First-principles data

* As2O6Ra(10-11) surface (P-31m), film 7.0 angstroms in thickness: HISS E_vac − E_CBM 1.8 eV
* BaLaNO (R3m), (11-20) surface, 9.4 Å film: TM E_vac − E_CBM 1.4 eV
* FrHgLiSe2(100) surface (I-4m2), film 8.8 angstroms in thickness: DFT-HSE06 E_vac − E_CBM 3.2 eV
* CsAgCl2 (Cmcm), (001) surface, 5.5 Å film: DFT-HSE06 E_vac − E_CBM 2.2 eV
* In2HfCl2Br4 (C2/m), (001) surface, 11.9 Å film: HLE17 E_vac − E_CBM 4.9 eV
* BiSbSe2Te (P2_1/m), 2D slab, 1L nanosheet: HSE06+D3 E_vac − E_CBM 4.6 eV
* Br2CuLi4N(100) surface (Immm), film 7.3 angstroms in thickness: DFT-HSE06 E_vac − E_CBM 2.5 eV
* AsBiIn2(110) surface (I-42d), film 9.2 angstroms in thickness: r²SCAN+D3(BJ) E_vac − E_CBM 3.9 eV
* Cl2Li(100) surface (P-1), film 10.5 angstroms in thickness: HISS E_vac − E_CBM 3.6 eV
* MoReSe6Ta, 2D slab: MVS E_vac − E_CBM 4.5 eV
* Se4SnZr (Imm2), 2D slab, layer count 2: DFT-HSE06 (remark: doubtful: this k-mesh is coarse for a metal) E_vac − E_CBM 5.1 eV
* ordered Mg0.25Cd0.75Te(010) surface (Cm), film 6.9 angstroms in thickness: DFT-HSE06 E_vac − E_CBM 3.3 eV
* LuCuO3 (Pnma), (100) surface, 6.1 Å film: DFT-PBEsol E_vac − E_CBM 5.8 eV
* MgSiSr(100) surface (Pnma), film 11.6 angstroms in thickness: TASK E_vac − E_CBM 3.7 eV
* CdCl2-type CdBr2 (R-3m), sheet, 5 layers: r²SCAN+D3(BJ) E_vac − E_CBM 4.0 eV
* La2STe2 (Cmc21), (010) surface, 8.8 Å film: DFT-HSE06 E_vac − E_CBM 2.4 eV
* FrRb2TaTe4 (I-42m), (100) surface, 8.7 Å film: DFT-HSE06 E_vac − E_CBM 3.1 eV
* BaV2F6 (P-31m), (11-20) surface, 11.0 Å film: DFT-HSE06 (remark: not the ground state) E_vac − E_CBM 1.8 eV
* O3SnTi, 2D slab: TM E_vac − E_CBM 3.2 eV
* BrNaO2(010) surface (P2_1/c), film 5.7 angstroms in thickness: DFT-HSE06 E_vac − E_CBM 1.6 eV
* AgCl7Cs2(010) surface (I4/mmm), film 11.3 angstroms in thickness: DFT-HSE06 E_vac − E_CBM 5.8 eV
* ClCsO3(11-20) surface (R3m), film 9.5 angstroms in thickness: DFT-r2SCAN E_vac − E_CBM 0.8 eV
* lithium cadmium borate(110) surface (P-1), film 4.4 angstroms in thickness: DFT-HSE06 E_vac − E_CBM 2.4 eV
* ordered Hg0.75Zn0.25S(010) surface (Cm), film 6.1 angstroms in thickness: DFT-r2SCAN E_vac − E_CBM 4.4 eV
* half-Heusler BiNiSc(110) surface, film 4.4 angstroms in thickness: DFT (LDA) E_vac − E_CBM 3.7 eV
* Fr2NiCl6 (Fm-3m), (110) surface, 14.5 Å film: DFT-r2SCAN E_vac − E_CBM 6.1 eV
* F6K2NaSc, (100) slab, ~12 Å thick, outermost F replaced by H: DFT-r2SCAN E_vac − E_CBM 1.6 eV
* AgGaSTe(010) surface (Cc), film 8.4 angstroms in thickness: mBEEF E_vac − E_CBM 4.0 eV
* PtSSe (C2/m), 2D slab, layer count 3: HSE12 E_vac − E_CBM 4.5 eV
* Rb2HgGeSe4 (I-4), (100) surface, 11.6 Å film: mBEEF E_vac − E_CBM 3.9 eV
* BeCs4P2(11-20) surface (R-3m), film 12.0 angstroms in thickness: DFT-HSE06 E_vac − E_CBM 1.3 eV
* CaSn2Te3 (P-3m1), (10-10) surface, 7.7 Å film: DFT-HSE06 E_vac − E_CBM 4.1 eV